compound  space group  case  theory  remark  result
Sr₂MnZnO₂SeS  P3m1  superlattice with 1/1 periodicity  GGA-PBEsol  -  magnetic moment per atom 0.62 μ_B/atom
TiNi2SiGe  I4mm  1 + 1 superlattice  HSE  -  theoretical energy gap 0.00 eV
BaPdRuSiGe  C222  superlattice with 1/1 periodicity  GGA-PBEsol  -  reflectivity at 589 nm 47.24 %; RI at 589 nm 2.959; k (589 nm) 2.600; RI at 193 nm 1.776; k (193 nm) 1.605
MoWN₄  P6̄m2  superlattice with 1/1 periodicity  SCAN  -  hole conductivity effective mass (directional harmonic mean) 0.412 m_e
Cs₂MoBr₆  P3̄m1  -  r²SCAN  -  N(E) within ~0.4 eV of EF 0.341 states/eV per atom; spin polarization near the Fermi level 99.88 %; largest atomic spin magnetic moment 1.766 μB
Pt₃Rh₃Mg₄In₂  Pmma  superlattice with 2/2 periodicity  r²SCAN  -  N(E) within ~0.4 eV of EF 0.263 states/eV per atom
Ag₂CuNiIn₄  P6̄m2  superlattice with 2/2 periodicity  WC  -  atomic volume 18.3 Å3/atom
dichromium phosphide  Fm3̄m  -  HSE  doubtful: it includes the strain energy of another functional's geometry  heat of formation 0.04 eV atom⁻¹
PtAlIn  P4/nmm  1 + 1 superlattice  r²SCAN  -  N(E) within ~0.4 eV of EF 0.365 states/eV per atom; modulus of rigidity (Hill average) 35.30 GPa; Young's modulus (Voigt–Reuss–Hill average) 96.64 GPa; νH 0.369; longitudinal acoustic velocity (polycrystalline average) 4.207 km/s; speed of sound (shear waves, polycrystal) 1.918 km/s
Ca₂Co₂SnSi  P4mm  superlattice with 1/1 periodicity  GGA-PBEsol  -  mass density 4.912 g/cm3; mean distance to the closest neighbouring atom 2.556 Å; lattice parameter a 4.100 Å; unit-cell parameter c 6.936 Å; mean nearest-neighbour (NN) distance of silicon for a coordination number of 4 2.284 Å; mean nearest-neighbour (NN) distance of tin for a coordination number of 4 2.541 Å
GeSi3  I-42d  -  LMBJ  -  hole conductivity effective mass (directional harmonic mean) 0.229 m_e
Nb₂CoIrSi₂  P4̄m2  superlattice with 1/1 periodicity  HSE  -  mass density 8.691 g/cm3; mean distance to the closest neighbouring atom 2.445 Å; lattice parameter a 4.041 Å; unit-cell parameter c 5.769 Å; mean nearest-neighbour (NN) distance of cobalt for a coordination number of 8 2.443 Å; mean nearest-neighbour (NN) distance of iridium for a coordination number of 8 2.524 Å
CaAuBi  P63mc  -  DFT-LDA  -  N(E) within ~0.4 eV of EF 0.269 states/eV per atom
NbTaCo3Ir  R3m  -  BEEF-vdW  -  N(E) within ~0.4 eV of EF 1.337 states/eV per atom; spin polarization near the Fermi level -21.83 %; largest atomic spin magnetic moment 0.963 μB
titanium monoselenide  P6̄m2  -  r²SCAN  -  N(E) within ~0.4 eV of EF 0.328 states/eV per atom
Fe6Al2N  P4/mmm  -  MACE-MPA-0 (machine-learned potential)  -  atomic volume 11.0 Å3/atom
TaNbCo6  P4/mmm  2 + 2 superlattice  DFT-LDA  doubtful: it includes the strain energy of another functional's geometry  heat of formation -0.29 eV atom⁻¹
CdZnS₂  R3m  -  DFT-LDA  -  electron effective mass 0.14 m_e
Mg₂Ga₂S₅  -  freestanding sheet, 2L, parallel orientation, S eclipsing S  r2SCAN+D4  -  theoretical energy gap 1.89 eV
RhPtAg  P2/m  superlattice with 1/1 periodicity  GGA-PBEsol  -  θD from elastic constants 309.9 K
Mn₂Co₄AlGe  P4/nmm  superlattice with 2/2 periodicity  GGA-PBEsol  -  theoretical energy gap 0.00 eV
Hf₃Nb₃Sn₂  R3̄  superlattice with 2/2 periodicity  GGA-PBEsol  -  N(E) within ~0.4 eV of EF 1.052 states/eV per atom
Co2ZrSi2  I4/mmm  -  AM05  -  N(E) within ~0.4 eV of EF 0.596 states/eV per atom
Ir2SnGe  P-3m1  4 + 4 superlattice  PET-OMat-S (machine-learned potential)  -  atomic volume 18.3 Å3/atom